According to r2SCAN+rVV10, Y-doped polar orthorhombic HfO<sub>2</sub> (Pca2₁) with Y on 6.25% of cation sites and charge-compensating vacancies on 1.56% of O sites (film orientation (001), biaxial strain +2%, one Hf<sub>30</sub>Y<sub>2</sub>O<sub>63</sub> SQS, switching path: uniform, polar ↔ spacer layer swap) (remark: not checked against measurements) has a relative energy of the reversed state (initial state = 0, dopants not redistributed) of 9.6 meV per formula unit and a half of the polarisation reversal 2P_s along the c-axis of 41.8 μC cm⁻².
At the r2SCAN+rVV10 level, polar orthorhombic (Pca21) Hf0.5Zr0.5O2 with Ba on 6.25% of the cation sites and Ta on 12.5% of the cation sites (stress-free, one quasi-random Hf13Zr13Ta4Ba2O64 cell, uniform polarization reversal with the polar and spacer layers swapping roles) (remark: not checked against measurements) shows a relative energy of the reversed state (initial state = 0, dopants not redistributed) of -5.1 meV per formula unit and a half of the polarisation reversal 2P_s along the c-axis of 48.8 μC cm⁻².